Calculated properties

| Crystal | Symmetry | Case | Functional | Remark | Result |
|---|---|---|---|---|---|
| trigonal S₇SeSn₃Zr | P3m1, #156 | - | HSE06 | - | m_e* 0.55 m₀ |
| tetragonal AsLa₂Te | P4/mmm, #123 | - | PBEsol | - | room-temperature resistivity 21.3 μΩ cm |
| cubic AlCo₄Ti₃ | Im3̄m, #229 | - | MS2 | doubtful: it includes the strain energy of another functional's geometry | E_form -0.61 eV atom⁻¹ |
| cubic Ag₃FO₄S | P4̄3m, #215 | under an applied pressure of 8 GPa | HISS | - | calculated bandgap 3.51 eV |